DFT results

According to r2SCAN on r2SCAN+rVV10 geometries, the reaction Zr-O + H2 → Zr-H + H-O of one molecule with one Zr-O bond in a-Zr2Al2O7 (at one representative 2.21 Å Zr–O bond, attacked Zr coordinated by 7 O, leaving O by 2 Al and 1 Zr at 97° and 139° to that bond) (remark: barely checked against measurements; a learned potential made the glass; probably about 0.2 eV too low, to judge by coupled cluster on molecules; the search is unsure in glasses with a metal; the attacked bond doesn't fully break; a higher saddle may lie on the way) has a reaction barrier measured from the free molecule and the empty glass of 2.52 eV.